Relaxed structures from a DFT study of HCOO adsorbed on Ir(111) precovered with 1.9 (EtCp) per nm²

They can include metastable forms and reference structures, such as a clean host or a free molecule. Learned potentials proposed many of the starting structures, and made any amorphous part.

A slab (C22H28Ir150O2), relaxed in rev-vdW-DF2 with the first 100 atoms held:
202
Lattice="13.643 0 0 -6.8215 11.8152 0 0 0 30" pbc="T T F"
Ir 1.364 0.788 6
Ir 4.093 0.788 6
Ir 6.821 0.788 6
Ir 9.55 0.788 6
Ir 12.279 0.788 6
Ir 0 3.151 6
Ir 2.729 3.151 6
Ir 5.457 3.151 6
Ir 8.186 3.151 6
Ir 10.914 3.151 6
Ir -1.364 5.514 6
Ir 1.364 5.514 6
Ir 4.093 5.514 6
Ir 6.822 5.514 6
Ir 9.55 5.514 6
Ir -2.729 7.877 6
Ir 0 7.877 6
Ir 2.729 7.877 6
Ir 5.457 7.877 6
Ir 8.186 7.877 6
Ir -4.093 10.24 6
Ir -1.364 10.24 6
Ir 1.364 10.24 6
Ir 4.093 10.24 6
Ir 6.822 10.24 6
Ir 0 0 8.228
Ir 2.729 0 8.228
Ir 5.457 0 8.228
Ir 8.186 0 8.228
Ir 10.914 0 8.228
Ir -1.364 2.363 8.228
Ir 1.364 2.363 8.228
Ir 4.093 2.363 8.228
Ir 6.822 2.363 8.228
Ir 9.55 2.363 8.228
Ir -2.729 4.726 8.228
Ir 0 4.726 8.228
Ir 2.729 4.726 8.228
Ir 5.457 4.726 8.228
Ir 8.186 4.726 8.228
Ir -4.093 7.089 8.228
Ir -1.364 7.089 8.228
Ir 1.364 7.089 8.228
Ir 4.093 7.089 8.228
Ir 6.821 7.089 8.228
Ir -5.457 9.452 8.228
Ir -2.729 9.452 8.228
Ir 0 9.452 8.228
Ir 2.729 9.452 8.228
Ir 5.457 9.452 8.228
Ir 0 1.575 10.456
Ir 2.729 1.575 10.456
Ir 5.457 1.575 10.456
Ir 8.186 1.575 10.456
Ir 10.914 1.575 10.456
Ir -1.364 3.938 10.456
Ir 1.364 3.938 10.456
Ir 4.093 3.938 10.456
Ir 6.822 3.938 10.456
Ir 9.55 3.938 10.456
Ir -2.729 6.301 10.456
Ir 0 6.301 10.456
Ir 2.729 6.301 10.456
Ir 5.457 6.301 10.456
Ir 8.186 6.301 10.456
Ir -4.093 8.665 10.456
Ir -1.364 8.665 10.456
Ir 1.364 8.665 10.456
Ir 4.093 8.665 10.456
Ir 6.821 8.665 10.456
Ir -5.457 11.027 10.456
Ir -2.729 11.027 10.456
Ir 0 11.027 10.456
Ir 2.729 11.027 10.456
Ir 5.457 11.027 10.456
Ir 1.364 0.788 12.684
Ir 4.093 0.788 12.684
Ir 6.821 0.788 12.684
Ir 9.55 0.788 12.684
Ir 12.279 0.788 12.684
Ir 0 3.151 12.684
Ir 2.729 3.151 12.684
Ir 5.457 3.151 12.684
Ir 8.186 3.151 12.684
Ir 10.914 3.151 12.684
Ir -1.364 5.514 12.684
Ir 1.364 5.514 12.684
Ir 4.093 5.514 12.684
Ir 6.822 5.514 12.684
Ir 9.55 5.514 12.684
Ir -2.729 7.877 12.684
Ir 0 7.877 12.684
Ir 2.729 7.877 12.684
Ir 5.457 7.877 12.684
Ir 8.186 7.877 12.684
Ir -4.093 10.24 12.684
Ir -1.364 10.24 12.684
Ir 1.364 10.24 12.684
Ir 4.093 10.24 12.684
Ir 6.822 10.24 12.684
Ir 2.733 0.008 14.897
Ir 5.462 0.018 14.913
Ir 10.911 0.003 14.907
Ir 1.373 2.359 14.899
Ir 4.097 2.366 14.908
Ir 6.811 2.357 14.909
Ir 9.56 2.358 14.907
Ir 12.259 2.355 14.911
Ir 0 4.719 14.882
Ir 2.746 4.734 14.937
Ir 5.45 4.721 14.899
Ir 8.178 4.741 14.917
Ir 10.909 4.731 14.892
Ir -1.379 7.088 14.892
Ir 1.363 7.089 14.912
Ir 4.086 7.082 14.911
Ir 6.837 7.082 14.905
Ir 9.546 7.092 14.911
Ir -5.442 9.448 14.902
Ir 0.015 9.445 14.922
Ir -2.744 9.454 14.908
Ir 2.716 9.462 14.926
Ir 5.458 9.461 14.894
Ir 1.377 11.811 14.9
Ir 6.815 11.812 14.9
Ir 8.172 1.581 17.04
Ir 1.323 3.949 17.05
Ir 6.837 3.948 17.05
Ir 9.546 3.929 17.045
Ir 4.127 8.646 17.041
Ir -1.351 8.677 17.048
Ir 6.8 8.681 17.04
Ir 0.023 1.59 17.053
Ir -1.357 3.953 17.066
Ir -0.032 6.276 17.052
Ir 2.725 6.316 17.135
Ir 5.455 6.317 17.06
Ir 1.335 8.659 17.145
Ir -5.457 11.044 17.061
Ir -2.726 11.016 17.058
Ir -0.009 11.023 17.062
Ir 2.703 1.564 17.153
Ir 4.089 3.956 17.246
Ir -2.702 6.287 17.163
Ir 2.719 11.02 17.249
Ir 5.487 11.018 17.153
Ir 5.472 1.556 17.282
Ir 10.92 1.605 17.272
Ir 8.173 6.286 17.286
Ir -4.085 8.693 17.264
C 3.198 1.862 19.212
C 3.399 3.352 19.242
C -3.179 6.588 19.228
C -3.397 8.079 19.244
C 3.594 10.743 19.239
C 4.982 11.315 19.206
C 11.58 0.988 19.258
C 4.596 1.308 19.268
C 10.17 1.275 19.305
C 5.555 2.379 19.314
C 4.801 3.665 19.299
C 9.068 6.025 19.279
O 2.591 6.469 19.273
C 8.099 7.089 19.316
C -4.802 8.381 19.302
O 1.409 8.425 19.281
C 2.615 11.793 19.297
H -1.61 4.164 19.511
H 2.626 4.021 19.626
H 3.419 9.743 19.638
H 4.782 0.314 19.684
H 12.341 1.653 19.674
H 9.739 2.175 19.747
H 5.205 4.58 19.734
H 8.876 5.032 19.688
H -2.623 8.735 19.65
H -5.218 9.285 19.747
H 1.623 11.682 19.737
H 6.547 2.301 19.76
H 7.107 7.005 19.763
C 1.977 7.431 19.822
H 2.135 0.196 20.031
H 1.2 1.693 19.977
H -1.202 6.596 20.047
H 6.01 9.632 20.035
H 6.973 11.113 19.984
C 2.2 1.285 20.203
C 5.966 10.723 20.204
C -2.173 6.123 20.28
C -1.983 4.621 20.449
H 10.721 4.112 20.719
H 1.938 7.402 20.929
H -1.247 4.411 21.241
H -2.5 6.548 21.252
C 2.57 1.568 21.665
C 5.593 11.02 21.662
H 12.412 0.288 21.86
H 3.556 1.149 21.919
H 2.605 2.65 21.866
H 4.59 10.634 21.906
H 1.83 1.123 22.348
H 6.311 10.553 22.353

A slab (C22H28Ir150O2), relaxed in rev-vdW-DF2 with the first 100 atoms held:
202
Lattice="13.643 0 0 -6.8215 11.8152 0 0 0 30" pbc="T T F"
Ir 1.364 0.788 6
Ir 4.093 0.788 6
Ir 6.821 0.788 6
Ir 9.55 0.788 6
Ir 12.279 0.788 6
Ir 0 3.151 6
Ir 2.729 3.151 6
Ir 5.457 3.151 6
Ir 8.186 3.151 6
Ir 10.914 3.151 6
Ir -1.364 5.514 6
Ir 1.364 5.514 6
Ir 4.093 5.514 6
Ir 6.822 5.514 6
Ir 9.55 5.514 6
Ir -2.729 7.877 6
Ir 0 7.877 6
Ir 2.729 7.877 6
Ir 5.457 7.877 6
Ir 8.186 7.877 6
Ir -4.093 10.24 6
Ir -1.364 10.24 6
Ir 1.364 10.24 6
Ir 4.093 10.24 6
Ir 6.822 10.24 6
Ir 0 0 8.228
Ir 2.729 0 8.228
Ir 5.457 0 8.228
Ir 8.186 0 8.228
Ir 10.914 0 8.228
Ir -1.364 2.363 8.228
Ir 1.364 2.363 8.228
Ir 4.093 2.363 8.228
Ir 6.822 2.363 8.228
Ir 9.55 2.363 8.228
Ir -2.729 4.726 8.228
Ir 0 4.726 8.228
Ir 2.729 4.726 8.228
Ir 5.457 4.726 8.228
Ir 8.186 4.726 8.228
Ir -4.093 7.089 8.228
Ir -1.364 7.089 8.228
Ir 1.364 7.089 8.228
Ir 4.093 7.089 8.228
Ir 6.821 7.089 8.228
Ir -5.457 9.452 8.228
Ir -2.729 9.452 8.228
Ir 0 9.452 8.228
Ir 2.729 9.452 8.228
Ir 5.457 9.452 8.228
Ir 0 1.575 10.456
Ir 2.729 1.575 10.456
Ir 5.457 1.575 10.456
Ir 8.186 1.575 10.456
Ir 10.914 1.575 10.456
Ir -1.364 3.938 10.456
Ir 1.364 3.938 10.456
Ir 4.093 3.938 10.456
Ir 6.822 3.938 10.456
Ir 9.55 3.938 10.456
Ir -2.729 6.301 10.456
Ir 0 6.301 10.456
Ir 2.729 6.301 10.456
Ir 5.457 6.301 10.456
Ir 8.186 6.301 10.456
Ir -4.093 8.665 10.456
Ir -1.364 8.665 10.456
Ir 1.364 8.665 10.456
Ir 4.093 8.665 10.456
Ir 6.821 8.665 10.456
Ir -5.457 11.027 10.456
Ir -2.729 11.027 10.456
Ir 0 11.027 10.456
Ir 2.729 11.027 10.456
Ir 5.457 11.027 10.456
Ir 1.364 0.788 12.684
Ir 4.093 0.788 12.684
Ir 6.821 0.788 12.684
Ir 9.55 0.788 12.684
Ir 12.279 0.788 12.684
Ir 0 3.151 12.684
Ir 2.729 3.151 12.684
Ir 5.457 3.151 12.684
Ir 8.186 3.151 12.684
Ir 10.914 3.151 12.684
Ir -1.364 5.514 12.684
Ir 1.364 5.514 12.684
Ir 4.093 5.514 12.684
Ir 6.822 5.514 12.684
Ir 9.55 5.514 12.684
Ir -2.729 7.877 12.684
Ir 0 7.877 12.684
Ir 2.729 7.877 12.684
Ir 5.457 7.877 12.684
Ir 8.186 7.877 12.684
Ir -4.093 10.24 12.684
Ir -1.364 10.24 12.684
Ir 1.364 10.24 12.684
Ir 4.093 10.24 12.684
Ir 6.822 10.24 12.684
Ir 2.733 0.006 14.898
Ir 5.463 0.017 14.912
Ir 8.195 0.003 14.895
Ir 10.921 0.002 14.911
Ir 12.263 2.35 14.906
Ir 1.371 2.357 14.898
Ir 4.098 2.365 14.908
Ir 6.811 2.356 14.908
Ir 9.562 2.363 14.913
Ir -2.725 4.74 14.904
Ir 0 4.72 14.882
Ir 2.747 4.735 14.934
Ir 5.45 4.715 14.899
Ir 8.185 4.733 14.903
Ir -4.088 7.095 14.908
Ir -1.38 7.085 14.896
Ir 1.365 7.09 14.914
Ir 4.087 7.08 14.907
Ir 6.831 7.086 14.897
Ir 0.016 9.445 14.924
Ir -5.437 9.452 14.908
Ir -2.738 9.45 14.901
Ir 2.727 9.456 14.915
Ir 5.466 9.471 14.904
Ir 6.807 11.808 14.908
Ir 0.023 1.592 17.048
Ir 8.174 1.581 17.049
Ir 1.322 3.946 17.049
Ir 6.844 3.955 17.048
Ir -0.022 6.271 17.049
Ir 4.127 8.645 17.036
Ir -1.344 8.68 17.039
Ir 6.812 8.672 17.045
Ir 2.706 1.561 17.147
Ir 9.546 3.926 17.05
Ir -1.349 3.951 17.066
Ir 2.724 6.317 17.136
Ir 5.468 6.314 17.059
Ir 1.347 8.667 17.147
Ir -5.448 11.035 17.064
Ir -2.727 11.018 17.054
Ir 0.004 11.028 17.067
Ir 2.721 11.022 17.135
Ir 4.091 3.956 17.244
Ir 8.161 6.294 17.163
Ir 5.476 1.558 17.284
Ir 10.906 1.603 17.268
Ir -2.716 6.282 17.273
Ir -4.097 8.693 17.273
Ir 5.475 11.009 17.306
C 3.192 1.847 19.206
C 3.386 3.337 19.238
C 8.664 6.598 19.218
C 3.212 11.302 19.191
C 12.36 0.028 19.327
C 10.198 0.97 19.266
C 4.594 1.3 19.267
C 11.596 1.305 19.312
C 5.545 2.378 19.316
C 4.784 3.659 19.3
C 10.054 6.021 19.266
O 2.599 6.478 19.274
C -2.61 7.073 19.309
C 8.895 8.086 19.262
C -3.339 8.372 19.307
O 1.446 8.452 19.281
C 4.605 10.745 19.322
H 2.606 4.002 19.618
H 4.305 8.626 19.6
H 4.788 0.308 19.683
H 9.406 1.616 19.651
H 5.179 4.576 19.738
H 10.226 5.021 19.672
H -1.615 6.976 19.746
H 8.138 8.753 19.68
H -2.904 9.271 19.745
H 11.999 2.22 19.752
H 6.537 2.304 19.764
C 2.003 7.452 19.822
H 2.423 10.844 19.8
H 6.529 11.777 19.782
H 2.078 0.191 19.997
H 1.205 1.731 19.994
H 7.568 4.948 20.038
H 6.662 6.465 19.985
H 5.931 9.19 19.95
C 4.868 9.458 20.065
C 2.189 1.273 20.195
C 7.655 6.035 20.21
H 1.973 7.431 20.93
C 4.507 9.572 21.552
C 2.591 1.507 21.658
C 8.032 6.312 21.672
H 3.439 9.795 21.692
H 3.559 1.035 21.889
H 2.683 2.582 21.878
H 9.012 5.879 21.922
H 8.084 7.393 21.874
H 5.085 10.375 22.036
H 4.73 8.63 22.075
H 1.84 1.086 22.343
H 7.287 5.878 22.357

A slab (C22H28Ir150O2), relaxed in rev-vdW-DF2 with the first 100 atoms held:
202
Lattice="13.643 0 0 -6.8215 11.8152 0 0 0 30" pbc="T T F"
Ir 1.364 0.788 6
Ir 4.093 0.788 6
Ir 6.821 0.788 6
Ir 9.55 0.788 6
Ir 12.279 0.788 6
Ir 0 3.151 6
Ir 2.729 3.151 6
Ir 5.457 3.151 6
Ir 8.186 3.151 6
Ir 10.914 3.151 6
Ir -1.364 5.514 6
Ir 1.364 5.514 6
Ir 4.093 5.514 6
Ir 6.822 5.514 6
Ir 9.55 5.514 6
Ir -2.729 7.877 6
Ir 0 7.877 6
Ir 2.729 7.877 6
Ir 5.457 7.877 6
Ir 8.186 7.877 6
Ir -4.093 10.24 6
Ir -1.364 10.24 6
Ir 1.364 10.24 6
Ir 4.093 10.24 6
Ir 6.822 10.24 6
Ir 0 0 8.228
Ir 2.729 0 8.228
Ir 5.457 0 8.228
Ir 8.186 0 8.228
Ir 10.914 0 8.228
Ir -1.364 2.363 8.228
Ir 1.364 2.363 8.228
Ir 4.093 2.363 8.228
Ir 6.822 2.363 8.228
Ir 9.55 2.363 8.228
Ir -2.729 4.726 8.228
Ir 0 4.726 8.228
Ir 2.729 4.726 8.228
Ir 5.457 4.726 8.228
Ir 8.186 4.726 8.228
Ir -4.093 7.089 8.228
Ir -1.364 7.089 8.228
Ir 1.364 7.089 8.228
Ir 4.093 7.089 8.228
Ir 6.821 7.089 8.228
Ir -5.457 9.452 8.228
Ir -2.729 9.452 8.228
Ir 0 9.452 8.228
Ir 2.729 9.452 8.228
Ir 5.457 9.452 8.228
Ir 0 1.575 10.456
Ir 2.729 1.575 10.456
Ir 5.457 1.575 10.456
Ir 8.186 1.575 10.456
Ir 10.914 1.575 10.456
Ir -1.364 3.938 10.456
Ir 1.364 3.938 10.456
Ir 4.093 3.938 10.456
Ir 6.822 3.938 10.456
Ir 9.55 3.938 10.456
Ir -2.729 6.301 10.456
Ir 0 6.301 10.456
Ir 2.729 6.301 10.456
Ir 5.457 6.301 10.456
Ir 8.186 6.301 10.456
Ir -4.093 8.665 10.456
Ir -1.364 8.665 10.456
Ir 1.364 8.665 10.456
Ir 4.093 8.665 10.456
Ir 6.821 8.665 10.456
Ir -5.457 11.027 10.456
Ir -2.729 11.027 10.456
Ir 0 11.027 10.456
Ir 2.729 11.027 10.456
Ir 5.457 11.027 10.456
Ir 1.364 0.788 12.684
Ir 4.093 0.788 12.684
Ir 6.821 0.788 12.684
Ir 9.55 0.788 12.684
Ir 12.279 0.788 12.684
Ir 0 3.151 12.684
Ir 2.729 3.151 12.684
Ir 5.457 3.151 12.684
Ir 8.186 3.151 12.684
Ir 10.914 3.151 12.684
Ir -1.364 5.514 12.684
Ir 1.364 5.514 12.684
Ir 4.093 5.514 12.684
Ir 6.822 5.514 12.684
Ir 9.55 5.514 12.684
Ir -2.729 7.877 12.684
Ir 0 7.877 12.684
Ir 2.729 7.877 12.684
Ir 5.457 7.877 12.684
Ir 8.186 7.877 12.684
Ir -4.093 10.24 12.684
Ir -1.364 10.24 12.684
Ir 1.364 10.24 12.684
Ir 4.093 10.24 12.684
Ir 6.822 10.24 12.684
Ir 0.01 0.021 14.918
Ir 5.451 0.006 14.928
Ir 8.182 0.009 14.901
Ir 10.918 0.011 14.893
Ir -1.361 2.366 14.909
Ir 1.354 2.353 14.901
Ir 4.112 2.35 14.903
Ir 6.821 2.364 14.911
Ir 9.548 2.359 14.912
Ir -2.717 4.721 14.917
Ir -0.018 4.714 14.896
Ir 2.728 4.739 14.923
Ir 5.48 4.713 14.906
Ir 8.177 4.716 14.91
Ir -4.089 7.106 14.903
Ir -1.369 7.107 14.896
Ir 1.357 7.09 14.905
Ir 4.081 7.081 14.905
Ir 6.83 7.087 14.878
Ir -5.438 9.441 14.913
Ir -0.004 9.439 14.942
Ir -2.724 9.451 14.908
Ir 2.717 9.452 14.91
Ir 5.458 9.459 14.886
Ir -4.084 11.81 14.896
Ir 4.069 3.943 17.038
Ir 1.387 3.953 17.042
Ir 9.545 3.977 17.036
Ir -2.729 6.289 17.044
Ir -0.013 6.288 17.043
Ir 0.036 11.023 17.041
Ir 2.73 1.566 17.053
Ir 8.202 1.564 17.136
Ir 10.91 1.555 17.134
Ir 2.735 6.299 17.137
Ir 5.468 6.327 17.057
Ir 8.155 6.316 17.062
Ir 1.381 8.665 17.134
Ir 4.128 8.683 17.064
Ir 6.802 8.654 17.069
Ir -5.471 11.032 17.053
Ir -2.75 11.036 17.137
Ir 2.741 11.028 17.069
Ir 5.457 10.993 17.053
Ir 0.029 1.554 17.298
Ir 5.44 1.58 17.281
Ir -1.371 3.958 17.274
Ir 6.821 3.984 17.302
Ir -1.361 8.65 17.263
Ir -4.134 8.65 17.305
C 11.394 1.849 19.185
C 7.721 1.862 19.184
C -2.724 10.47 19.188
C 6.34 1.297 19.265
C 12.774 1.281 19.281
C 5.381 2.368 19.32
C 7.53 3.342 19.278
C 11.589 3.332 19.266
C -0.647 3.629 19.312
O 2.601 6.477 19.273
C -2.001 8.188 19.311
O 1.485 8.472 19.27
C -1.543 9.549 19.259
C -3.912 9.569 19.287
C 0.11 2.337 19.355
C 6.126 3.669 19.36
C -3.499 8.189 19.362
H 6.166 0.304 19.68
H 12.944 0.281 19.689
H 8.305 3.992 19.693
H 10.821 3.99 19.677
H -1.424 7.371 19.75
H -4.863 9.923 19.695
H -0.571 9.858 19.651
H 8.483 1.403 19.827
H 10.627 1.4 19.829
H 4.391 2.28 19.772
H 2.083 3.04 19.818
H -0.225 4.534 19.756
H 4.55 5.053 19.845
H 9.7 6.138 19.805
C 2.042 7.474 19.816
H -2.723 11.357 19.836
H 1.888 1.282 19.922
H 6.175 5.732 19.942
H 8.323 7.234 19.959
C 1.393 2.243 20.148
C 5.582 4.828 20.16
C 9.404 7.141 20.159
H 2.04 7.475 20.924
C 1.132 2.366 21.656
C 5.614 4.526 21.666
C -3.961 7.276 21.663
H 0.656 3.328 21.901
H 5.01 3.638 21.91
H -2.89 7.16 21.886
H 0.469 1.562 22.011
H 6.643 4.337 22.012
H -4.278 8.262 22.036
H 2.075 2.305 22.22
H 5.211 5.374 22.238
H 9.134 6.507 22.228

A slab (C22H28Ir150O2), relaxed in rev-vdW-DF2 with the first 100 atoms held:
202
Lattice="13.643 0 0 -6.8215 11.8152 0 0 0 30" pbc="T T F"
Ir 1.364 0.788 6
Ir 4.093 0.788 6
Ir 6.821 0.788 6
Ir 9.55 0.788 6
Ir 12.279 0.788 6
Ir 0 3.151 6
Ir 2.729 3.151 6
Ir 5.457 3.151 6
Ir 8.186 3.151 6
Ir 10.914 3.151 6
Ir -1.364 5.514 6
Ir 1.364 5.514 6
Ir 4.093 5.514 6
Ir 6.822 5.514 6
Ir 9.55 5.514 6
Ir -2.729 7.877 6
Ir 0 7.877 6
Ir 2.729 7.877 6
Ir 5.457 7.877 6
Ir 8.186 7.877 6
Ir -4.093 10.24 6
Ir -1.364 10.24 6
Ir 1.364 10.24 6
Ir 4.093 10.24 6
Ir 6.822 10.24 6
Ir 0 0 8.228
Ir 2.729 0 8.228
Ir 5.457 0 8.228
Ir 8.186 0 8.228
Ir 10.914 0 8.228
Ir -1.364 2.363 8.228
Ir 1.364 2.363 8.228
Ir 4.093 2.363 8.228
Ir 6.822 2.363 8.228
Ir 9.55 2.363 8.228
Ir -2.729 4.726 8.228
Ir 0 4.726 8.228
Ir 2.729 4.726 8.228
Ir 5.457 4.726 8.228
Ir 8.186 4.726 8.228
Ir -4.093 7.089 8.228
Ir -1.364 7.089 8.228
Ir 1.364 7.089 8.228
Ir 4.093 7.089 8.228
Ir 6.821 7.089 8.228
Ir -5.457 9.452 8.228
Ir -2.729 9.452 8.228
Ir 0 9.452 8.228
Ir 2.729 9.452 8.228
Ir 5.457 9.452 8.228
Ir 0 1.575 10.456
Ir 2.729 1.575 10.456
Ir 5.457 1.575 10.456
Ir 8.186 1.575 10.456
Ir 10.914 1.575 10.456
Ir -1.364 3.938 10.456
Ir 1.364 3.938 10.456
Ir 4.093 3.938 10.456
Ir 6.822 3.938 10.456
Ir 9.55 3.938 10.456
Ir -2.729 6.301 10.456
Ir 0 6.301 10.456
Ir 2.729 6.301 10.456
Ir 5.457 6.301 10.456
Ir 8.186 6.301 10.456
Ir -4.093 8.665 10.456
Ir -1.364 8.665 10.456
Ir 1.364 8.665 10.456
Ir 4.093 8.665 10.456
Ir 6.821 8.665 10.456
Ir -5.457 11.027 10.456
Ir -2.729 11.027 10.456
Ir 0 11.027 10.456
Ir 2.729 11.027 10.456
Ir 5.457 11.027 10.456
Ir 1.364 0.788 12.684
Ir 4.093 0.788 12.684
Ir 6.821 0.788 12.684
Ir 9.55 0.788 12.684
Ir 12.279 0.788 12.684
Ir 0 3.151 12.684
Ir 2.729 3.151 12.684
Ir 5.457 3.151 12.684
Ir 8.186 3.151 12.684
Ir 10.914 3.151 12.684
Ir -1.364 5.514 12.684
Ir 1.364 5.514 12.684
Ir 4.093 5.514 12.684
Ir 6.822 5.514 12.684
Ir 9.55 5.514 12.684
Ir -2.729 7.877 12.684
Ir 0 7.877 12.684
Ir 2.729 7.877 12.684
Ir 5.457 7.877 12.684
Ir 8.186 7.877 12.684
Ir -4.093 10.24 12.684
Ir -1.364 10.24 12.684
Ir 1.364 10.24 12.684
Ir 4.093 10.24 12.684
Ir 6.822 10.24 12.684
Ir 2.726 0.013 14.905
Ir 5.456 0.01 14.898
Ir 10.913 0.003 14.908
Ir 13.638 0 14.9
Ir 1.379 2.354 14.905
Ir 4.088 2.366 14.908
Ir 6.816 2.362 14.902
Ir 9.561 2.359 14.905
Ir 12.26 2.354 14.912
Ir -2.729 4.739 14.905
Ir 0 4.72 14.884
Ir 2.743 4.732 14.935
Ir 5.443 4.721 14.91
Ir 8.186 4.732 14.902
Ir -4.091 7.093 14.911
Ir -1.382 7.085 14.894
Ir 1.363 7.089 14.915
Ir 4.086 7.083 14.911
Ir 6.83 7.085 14.9
Ir -5.438 9.448 14.912
Ir -2.74 9.45 14.897
Ir 0.013 9.447 14.918
Ir 2.719 9.46 14.925
Ir 5.457 9.462 14.89
Ir 1.383 11.811 14.902
Ir 8.165 1.592 17.043
Ir 9.544 3.926 17.048
Ir 1.325 3.954 17.046
Ir -0.023 6.268 17.049
Ir 4.127 8.649 17.041
Ir -1.353 8.685 17.037
Ir 6.797 8.675 17.049
Ir -2.724 11.015 17.049
Ir 0.013 1.587 17.051
Ir -1.35 3.949 17.069
Ir 6.842 3.949 17.055
Ir 2.723 6.322 17.134
Ir 5.465 6.318 17.071
Ir 1.334 8.665 17.136
Ir -5.466 11.033 17.066
Ir -0.016 11.028 17.058
Ir 5.487 11.024 17.146
Ir 5.485 1.562 17.153
Ir 8.162 6.29 17.161
Ir 2.711 1.552 17.261
Ir 10.921 1.603 17.279
Ir 4.104 3.955 17.266
Ir -2.717 6.282 17.269
Ir -4.105 8.688 17.273
Ir 2.718 11.024 17.251
C 4.992 1.828 19.209
C 8.666 6.578 19.218
C 3.642 10.73 19.239
C 5.02 11.321 19.204
C 11.597 0.99 19.262
C 3.603 1.251 19.25
C 10.183 1.258 19.314
C 2.627 2.306 19.305
C 4.764 3.313 19.261
C 3.357 3.601 19.307
C 10.061 6.013 19.262
O 2.602 6.559 19.277
C -2.611 7.072 19.306
C 8.886 8.068 19.263
C -3.35 8.364 19.307
O 1.371 8.48 19.269
C 2.647 11.764 19.305
H 3.428 0.248 19.647
H 3.484 9.723 19.628
H 12.352 1.664 19.675
H 1.635 2.209 19.749
H 5.523 3.979 19.676
H 2.932 4.509 19.732
H 10.242 5.015 19.669
H -1.615 6.981 19.741
H 8.122 8.728 19.679
H -2.92 9.266 19.747
H 9.74 2.15 19.76
C 1.97 7.51 19.82
H 1.663 11.636 19.755
H 6.123 0.179 19.992
H 6.983 1.725 19.991
H 7.603 4.909 20.034
H 6.665 6.408 19.988
H 6.105 9.658 20
H 7.023 11.169 19.973
C 6.002 1.259 20.193
C 7.667 5.998 20.209
C 6.027 10.743 20.189
H 1.942 7.498 20.928
C 5.602 1.486 21.657
C 8.045 6.275 21.671
C 5.642 10.996 21.653
H 12.41 0.258 21.873
H 4.637 1.01 21.888
H 5.507 2.56 21.883
H 9.034 5.858 21.915
H 8.078 7.356 21.877
H 4.66 10.557 21.889
H 6.356 1.065 22.339
H 6.382 10.55 22.334
H 7.31 5.825 22.356
